r2SCAN+rVV10 predicts that AlB2-type ScZn2 has a magnetic moment per atom of 0.00 Bohr magnetons per atom. r2SCAN+rVV10 predicts that tetragonal RbPdH2 [P4/mmm] has a magnetic moment per atom of 0.00 Bohr magnetons per atom. GGA-PBEsol gives Li5Pd2Ga [P-4m2] a magnetic moment per atom of 0.00 Bohr magnetons per atom. r2SCAN meta-GGA predicts that orthorhombic Na3Y(BO3)2 [Pnma] has a magnetic moment per atom of 0.00 Bohr magnetons per atom. r2SCAN+D4 predicts that rhombohedral NH4ClO3 [R3m] has a magnetic moment per atom of 0.00 Bohr magnetons per atom. r2SCAN+rVV10 predicts that monoclinic Ca3Ga2N4 [C2/c] has a magnetic moment per atom of 0.00 Bohr magnetons per atom. r2SCAN+rVV10 gives BrF3 [Cmc21] a magnetic moment per atom of 0.00 Bohr magnetons per atom. r2SCAN+rVV10 gives trigonal NbSeCl [P-3m1] a magnetic moment per atom of 0.00 Bohr magnetons per atom. GGA-PBEsol gives LiMoO3 [R3c] a magnetic moment per atom of 0.00 Bohr magnetons per atom. r2SCAN meta-GGA predicts that orthorhombic Zr3As [Pnma] has a magnetic moment per atom of 0.00 Bohr magnetons per atom. r2SCAN meta-GGA gives Os3GaSiP [P212121] a magnetic moment per atom of 0.00 Bohr magnetons per atom. r2SCAN meta-GGA gives hexagonal RhSn [P-62m] a magnetic moment per atom of 0.00 Bohr magnetons per atom. r2SCAN meta-GGA gives cubic Sc3PbN [Pm-3m] a magnetic moment per atom of 0.00 Bohr magnetons per atom. HSE06 hybrid DFT predicts that tetragonal ThCuPO [P4/nmm] has a magnetic moment per atom of 0.00 Bohr magnetons per atom. rev-vdW-DF2 gives InTaS2 [P-6m2] a magnetic moment per atom of 0.00 Bohr magnetons per atom. r2SCAN+rVV10 predicts that CsAuTe [P-6m2] has a magnetic moment per atom of 0.00 Bohr magnetons per atom.